Calculated properties

r2SCAN+D3(BJ) run on Ti2ZrSe4Te2 (C2/m) finished: density = 5.593 g/cm³, mean distance to the nearest neighbour = 2.617 Å, lattice constant a = 14.14 Å, lattice constant b = 3.689 Å, lattice constant c = 9.031 Å, β of the conventional cell = 107.2 °
rVV10 run on W2Nb2Se3STe4 (P3m1) finished: density = 7.571 g/cm³, mean distance to the nearest neighbour = 2.654 Å, lattice constant a = 3.524 Å, lattice constant c = 27.18 Å, mean distance from S to its 3 nearest neighbours = 2.493 Å, mean distance from Se to its 3 nearest neighbours = 2.611 Å
DFT-PBE run on cubic BaCa3Ti4O12 (Im-3m, No. 229) finished: density = 4.416 g/cm³, mean distance to the nearest neighbour = 2.119 Å, lattice constant a = 7.841 Å, mean distance from Ba to its 12 nearest neighbours = 2.809 Å, mean distance from Ca to its 12 nearest neighbours = 2.760 Å
DFT-PBEsol run on orthorhombic Mg3Ag5 (C222, No. 21) finished: density = 7.341 g/cm³, mean distance to the nearest neighbour = 2.814 Å, lattice constant a = 5.650 Å, lattice constant b = 8.619 Å, lattice constant c = 5.687 Å, mean distance from Ag to its 12 nearest neighbours = 2.909 Å
DFT-PBE run on tetragonal Hf2SnSiO8 (I-4m2, No. 119) finished: density = 7.125 g/cm³, mean distance to the nearest neighbour = 1.853 Å, lattice constant a = 6.771 Å, lattice constant c = 6.422 Å, mean distance from Si to its 4 nearest neighbours = 1.658 Å, mean distance from Sn to its 4 nearest neighbours = 1.931 Å
DFT-PBE run on monoclinic PtPdCo2Si2Ge2 (Pm, No. 6) finished: density = 9.080 g/cm³, mean distance to the nearest neighbour = 2.360 Å, lattice constant a = 5.381 Å, lattice constant b = 3.490 Å, lattice constant c = 6.047 Å, β of the conventional cell = 90.90 °
DFT-PBEsol run on monoclinic ordered Nb0.75Ta0.25Al2 (Cm, No. 8) finished: density = 5.881 g/cm³, mean distance to the nearest neighbour = 2.692 Å, lattice constant a = 7.837 Å, lattice constant b = 7.844 Å, lattice constant c = 6.508 Å, β of the conventional cell = 107.5 °
DFT-PBE run on trigonal Ti4Mo3WC4N4 (P3m1, No. 156) finished: density = 7.759 g/cm³, mean distance to the nearest neighbour = 2.167 Å, lattice constant a = 5.823 Å, lattice constant c = 5.591 Å, mean distance from W to its 6 nearest neighbours = 2.156 Å, mean distance from Mo to its 6 nearest neighbours = 2.163 Å
DFT-PBEsol run on monoclinic Ga3AlAsN3 (Pm, No. 6) finished: density = 5.410 g/cm³, mean distance to the nearest neighbour = 1.999 Å, lattice constant a = 5.488 Å, lattice constant b = 3.333 Å, lattice constant c = 5.926 Å, β of the conventional cell = 91.42 °
DFT-PBE run on SrPbTiSnO6 (F-43m) finished: density = 7.031 g/cm³, mean distance to the nearest neighbour = 2.157 Å, lattice constant a = 8.075 Å, mean distance from Pb to its 12 nearest neighbours = 2.855 Å, mean distance from Sr to its 12 nearest neighbours = 2.855 Å
DFT-PBE run on tetragonal Na4MgTe2BrCl (I4mm, No. 107) finished: density = 3.279 g/cm³, mean distance to the nearest neighbour = 2.813 Å, lattice constant a = 5.888 Å, mean distance from Cl to its 6 nearest neighbours = 2.871 Å, mean distance from Br to its 6 nearest neighbours = 3.035 Å
DFT-PBEsol run on monoclinic BaPb3S4O12 (Pm, No. 6) finished: density = 5.990 g/cm³, mean distance to the nearest neighbour = 1.745 Å, lattice constant a = 6.843 Å, lattice constant b = 5.481 Å, lattice constant c = 7.977 Å, β of the conventional cell = 90.68 °